{"compound": "SrMn2Si2", "space_group": "I4/mmm", "method": "r²SCAN", "nearest neighbours (Si–Si) [Å]": 2.52, "nearest neighbours (Mn–Si) [Å]": 2.53, "nearest neighbours (Sr–Si) [Å]": 3.26}
{"compound": "RaSc2F8", "space_group": "C2", "method": "r²SCAN", "nearest neighbours (Sc–F) [Å]": 1.96, "nearest neighbours (Ra–F) [Å]": 2.75}
{"compound": "rhombohedral Li6O6Po", "space_group": "R-3m", "method": "r²SCAN", "nearest neighbours (Li–O) [Å]": 1.93, "nearest neighbours (Po–O) [Å]": 2.05}
{"compound": "monoclinic CoF8La2", "space_group": "C2/m", "method": "r²SCAN+U", "nearest neighbours (Co–F) [Å]": 1.95, "nearest neighbours (La–F) [Å]": 2.26}
{"compound": "tetragonal Ge3LiPt4Sr2", "space_group": "P-4m2", "method": "r²SCAN", "nearest neighbours (Pt–Ge) [Å]": 2.50, "nearest neighbours (Li–Pt) [Å]": 2.55, "nearest neighbours (Sr–Pt) [Å]": 3.28}
{"compound": "trigonal La2S3Sc", "space_group": "P-3m1", "method": "r²SCAN", "nearest neighbours (Sc–S) [Å]": 2.67, "nearest neighbours (La–S) [Å]": 2.90}
{"compound": "trigonal Cl6KLiRh", "space_group": "P312", "method": "r²SCAN+rVV10", "nearest neighbours (Rh–Cl) [Å]": 2.32, "nearest neighbours (Li–Cl) [Å]": 2.49, "nearest neighbours (K–Cl) [Å]": 3.08}
{"compound": "triclinic C14H15ClCuN2O7", "space_group": "P-1", "method": "r²SCAN+rVV10", "nearest neighbours (Cu–Cl) [Å]": 2.24}
{"compound": "orthorhombic BeKLuSe3", "space_group": "Cmcm", "method": "r²SCAN+rVV10", "nearest neighbours (Be–Se) [Å]": 2.22, "nearest neighbours (Lu–Se) [Å]": 2.77, "nearest neighbours (K–Se) [Å]": 3.29}
{"compound": "trigonal CuH6IrNa2", "space_group": "P-3m1", "method": "r²SCAN", "nearest neighbours (Ir–H) [Å]": 1.68, "nearest neighbours (Cu–H) [Å]": 1.97, "nearest neighbours (Na–H) [Å]": 2.50}
{"compound": "tetragonal Bi4La2NiRh", "space_group": "P-4m2", "method": "r²SCAN+rVV10", "nearest neighbours (Ni–Bi) [Å]": 2.70, "nearest neighbours (Rh–Bi) [Å]": 2.70, "nearest neighbours (Bi–Bi) [Å]": 3.26, "nearest neighbours (La–Ni) [Å]": 3.26}
{"compound": "trigonal AlCaNpO6", "space_group": "P-31c", "method": "r²SCAN", "nearest neighbours (Al–O) [Å]": 1.91, "nearest neighbours (Np–O) [Å]": 2.01, "nearest neighbours (Ca–O) [Å]": 2.38}
{"compound": "monoclinic I3KNaTl", "space_group": "P21/m", "method": "r²SCAN+rVV10", "nearest neighbours (Na–I) [Å]": 3.04, "nearest neighbours (Tl–I) [Å]": 3.35, "nearest neighbours (K–I) [Å]": 3.53}
{"compound": "monoclinic Ag2AlZn8", "space_group": "C2/m", "method": "r²SCAN", "nearest neighbours (Zn–Zn) [Å]": 2.67, "nearest neighbours (Zn–Al) [Å]": 2.68, "nearest neighbours (Ag–Zn) [Å]": 2.72}
{"compound": "orthorhombic Al3Ni4Zr2", "space_group": "Cmce", "method": "r²SCAN", "nearest neighbours (Ni–Al) [Å]": 2.37, "nearest neighbours (Zr–Ni) [Å]": 2.73}
{"compound": "hexagonal K2O3Re", "space_group": "P63/mcm", "method": "r²SCAN", "nearest neighbours (Re–O) [Å]": 1.81, "nearest neighbours (K–O) [Å]": 2.72}
{"compound": "hexagonal CSi3Y5", "space_group": "P63/mcm", "method": "r²SCAN", "nearest neighbours (Y–C) [Å]": 2.48, "nearest neighbours (Y–Si) [Å]": 3.01}
{"compound": "tetragonal GaLa2Ni3Sn4", "space_group": "P-4m2", "method": "r²SCAN", "nearest neighbours (Ni–Sn) [Å]": 2.51, "nearest neighbours (Ga–Sn) [Å]": 2.68, "nearest neighbours (La–Sn) [Å]": 3.37}
{"compound": "Hf2Ni2GaBi", "space_group": "I-42d", "method": "r²SCAN", "nearest neighbours (Hf–Ni) [Å]": 2.52, "nearest neighbours (Ni–Ga) [Å]": 2.58, "nearest neighbours (Ni–Bi) [Å]": 2.64}
{"compound": "orthorhombic Ag3Sr4Zn", "space_group": "Pmm2", "method": "r²SCAN", "nearest neighbours (Ag–Zn) [Å]": 2.76, "nearest neighbours (Ag–Ag) [Å]": 2.87, "nearest neighbours (Sr–Ag) [Å]": 3.30, "nearest neighbours (Sr–Zn) [Å]": 3.31}
{"compound": "monoclinic Ba3Pd2Sb4", "space_group": "C2/m", "method": "r²SCAN+rVV10", "nearest neighbours (Pd–Sb) [Å]": 2.65, "nearest neighbours (Ba–Sb) [Å]": 3.52}
{"compound": "orthorhombic Ni2SnTi", "space_group": "Cmcm", "method": "r²SCAN", "nearest neighbours (Ni–Ti) [Å]": 2.48, "nearest neighbours (Ni–Sn) [Å]": 2.68}
{"compound": "tetragonal CrRh6W", "space_group": "P4/mmm", "method": "r²SCAN", "nearest neighbours (Rh–Rh) [Å]": 2.68, "nearest neighbours (W–Rh) [Å]": 2.69, "nearest neighbours (Cr–Rh) [Å]": 2.70}
{"compound": "Zr3Zn2", "space_group": "P4/mmm", "method": "r²SCAN", "nearest neighbours (Zr–Zn) [Å]": 2.88, "nearest neighbours (Zr–Zr) [Å]": 3.17}
{"compound": "triclinic Cu7Pt4", "space_group": "P-1", "method": "r²SCAN", "nearest neighbours (Pt–Cu) [Å]": 2.57, "nearest neighbours (Cu–Cu) [Å]": 2.60}
{"compound": "tetragonal ErS2", "space_group": "P4/nmm", "method": "r²SCAN", "nearest neighbours (S–S) [Å]": 2.70, "nearest neighbours (Er–S) [Å]": 2.81}
{"compound": "monoclinic CCrNiSi2Y2", "space_group": "Cm", "method": "r²SCAN", "nearest neighbours (Cr–C) [Å]": 1.78, "nearest neighbours (Ni–C) [Å]": 1.89, "nearest neighbours (Ni–Si) [Å]": 2.33, "nearest neighbours (Cr–Si) [Å]": 2.39, "nearest neighbours (Y–C) [Å]": 2.56}
{"compound": "rhombohedral Ag3Ca4Sn", "space_group": "R-3m", "method": "r²SCAN", "nearest neighbours (Ca–Ag) [Å]": 3.18, "nearest neighbours (Ca–Sn) [Å]": 3.23}
{"compound": "Hf4Mo2Ga3C3", "space_group": "C2/c", "method": "r²SCAN", "nearest neighbours (Mo–C) [Å]": 2.11, "nearest neighbours (Hf–C) [Å]": 2.24, "nearest neighbours (Ga–Ga) [Å]": 2.73}
{"compound": "monoclinic FeNa3S3", "space_group": "P21/c", "method": "r²SCAN", "nearest neighbours (Fe–S) [Å]": 2.24, "nearest neighbours (Na–S) [Å]": 2.75}
{"compound": "monoclinic Bi4O9Zn", "space_group": "P2/c", "method": "r²SCAN", "nearest neighbours (Zn–O) [Å]": 1.98, "nearest neighbours (Bi–O) [Å]": 2.07}
{"compound": "tetragonal La4MgY3", "space_group": "P4/mmm", "method": "r²SCAN", "nearest neighbours (La–Mg) [Å]": 3.45, "nearest neighbours (La–Y) [Å]": 3.63}